First-principles data

r²SCAN+U predicts that NaCaMnO$_4$ in Cmcm has a mean electron effective mass of 4.60 electron masses.
r²SCAN predicts that Y$_3$AlO$_6$ in R$\bar{3}$ has an electron mass (in the ab plane) of 1.7 m_e and an electron mass (along c) of 1.6 m_e.
r²SCAN + SOC gives C16H12BrNO2 in P-1 a valence spin splitting of 0.00 meV, a valence spin splitting coefficient α of 0.00 eV Å, a conduction spin splitting of 0.00 meV and a conduction spin splitting coefficient α of 0.00 eV Å.
r²SCAN+rVV10 predicts that C11H11BrO2S in Cc has an electron density of states mass of 6.5 m_e, an effective density of conduction states at 300 K of 4.2e+20 per cm³, a distance to the next conduction band of 0.00 eV, a hole mass of 6.4 m_e, a hole density of states mass of 8.5 m_e and an effective density of valence states at 300 K of 6.2e+20 per cm³.